{"formula": "aqueous-phase hydrolysis of the Al-P linkage by H3O⁺ in the AlCl2(H2O)-PH2 cluster representing AlP", "case": "1 M etchant, +3 explicit H2O, hydrolytic cleavage", "xc": "r2SCAN-D4/SMD//B3LYP-D4", "remark": "this method missed its lab check; the metal has fewer neighbors than in many solids, so may react far more easily than its film; the metal may hold too few waters; ωB97M-V's barriers on metals are below measured ones", "largest free energy barrier at 25 °C measured from the reactants or any preceding minimum [kJ mol⁻¹]": 24.5, "log10(k_Eyring/s⁻¹) per bond at 25 °C with 1 mol/L etchant": 8.5}
{"formula": "a-InGaO (In:Ga = 1:5)", "case": "O atom (bonded to 3 Ga; 3.18 Å from the defect) at an O vacancy (charge +2; the missing O was bonded to 3 Ga; nearest metals Ga at 2.1 Å, Ga at 2.4 Å, Ga at 3.0 Å, Ga at 3.1 Å and Ga at 3.6 Å)", "xc": "HSE06 on r2SCAN geometries", "remark": "such values missed their lab check; a learned potential made the glass; includes a lasting rearrangement of the glass", "nuclear quadrupole coupling constant C_Q of ¹⁷O [MHz]": -3.54}
{"formula": "plasma-free ALD of Ru metal on Ru(10-11) with 1,1'-diethylruthenocene and NH3", "case": "doses: 10 Pa for 2 s then 100 Pa for 10 s, with 5 s purges", "xc": "a mean-field microkinetic model on RPBE//rev-vdW-DF2 (worse than guessing on published processes)", "remark": "this model missed its lab check; the model has no sink for the precursor's carbon, so any that stays limits growth; no growth of Ru; that may be false, as this functional puts deposition too far uphill", "net Ru loading per cycle at T = 100 °C [atoms/nm²]": 0.00, "net Ru loading per cycle at T = 200 °C [atoms/nm²]": 0.00, "net Ru loading per cycle at T = 300 °C [atoms/nm²]": 0.00, "net Ru loading per cycle at T = 400 °C [atoms/nm²]": 0.00}
{"formula": "amorphous La2Si2O7 with one added In atom", "case": "q = 0, average of the lowest-energy sites of the cells", "xc": "r²SCAN", "remark": "this method missed its lab check; a learned potential made the glass", "d_min(In–X), X = any neighbouring atom [Å]": 2.37}